First-principles data

1. ZnNi2O4 [I41/a]: DFT-LDA net moment 0.3 μB per atom